[rSCAN] lanthanum yttrium aluminum oxide La₂YAlO₆ (P2₁/c) (remark: doubtful: it includes the strain energy of another functional's geometry): alloy formation enthalpy from the Pnma parent compounds LaYO₃ and LaAlO₃ = 67.02 meV atom⁻¹
[HSE] rubidium potassium magnesium hydride RbKMg₂H₆ (P4/mmm), Na atom occupying a K lattice site, 1 in every 4 substituted (remark: doubtful: it includes the strain energy of another functional's geometry): energy of substitution = 0.4 eV
[optB88-vdW] Rh-Pd compound RhPd (P3m1), (112̄0) surface, film thickness 6.8 Å (remark: doubtful: it includes the strain energy of another functional's geometry): surface energy γ = 2.2 J/m2
[r²SCAN] GeSi6 (I41/amd), Ga substituting for Si (site 1 of 3), 1.67% Ga: a = 3.873 Å, c-axis length = 38.32 Å, doped-site bond distance d_avg, averaged over the 4 nearest neighbours = 2.387 Å, volume change per atom = 0.191 %
[r²SCAN] Ta-Au-Cu compound TaAu₂Cu (P4mm), (110) surface, film thickness 4.1 Å: work function Φ = 4.5 eV
[r²SCAN] yttrium copper oxide YCu₂O₄ (I4₁/a): cell volume per atom = 11 Å³/atom
[GGA-PBEsol] TlInTiF6 (Cm), (010) surface, 12.1 Å film: computed VBM–CBM gap = 2.6 eV
[r²SCAN] Be1 Cd3 S2 Te2 (R3m): electron effective mass = 0.15 m_e
[HSE] SrY2O4 (Fd-3m): a = 9.762 Å, mass density = 4.704 g/cm^3, average distance from each atom to its closest neighbor = 2.303 Å, average distance between Sr and its 4 nearest neighbours = 2.403 Å; vs expt.: SrY2O4 (Pnma): density = 5.28 g/cm³ (polycrystal, 298 K, 98.8% dense, geometric measurement)
[rVV10] zinc carbide ZnC (P3̄m1): N(E) within ~0.4 eV of E_F = 0.136 states/eV per atom
[GGA-PBEsol] Fe-Co-Sn compound FeCoSn₄ (I422), (100) surface, film thickness 6.3 Å: surface energy γ = 0.9 J/m2
[HSE] Ac1 H1 O2 (P2₁/m), (100) surface, film thickness 17.3 Å: IP = 5.3 eV
[r²SCAN] As2 Ge2 K1 Na1 (P3m1) (remark: doubtful): electron effective mass = 0.27 m_e
[BEEF-vdW] Cr-Pd-Sn compound CrPd₆Sn (P4/mmm), neutral Cr antisite on the Sn site, 32-atom simulation cell: N(E) within ~0.4 eV of E_F = 1.053 states/eV per atom, spin polarisation near the Fermi level = 44.79 %, net μ_spin per cell = 15.82 μ_B, largest local spin magnetic moment μ_spin = 3.323 μ_B
[CAM-B3LYP] ruthenium silver fluoride RuAgF₆ (R3̄), neutral vacant Ru site, 32-atom simulation cell: computed max. energy gap near E_F = 0.628 eV, computed HOMO-LUMO energy gap ΔE_HL = 0.000 eV, net μ_spin per cell = 8 μ_B, largest local spin magnetic moment μ_spin = 2.222 μ_B
[r²SCAN] Mg-Cu compound MgCu₅ (F4̄3m), Pb atom occupying a Mg lattice site, 1 in every 4 substituted: energy of substitution = 1.1 eV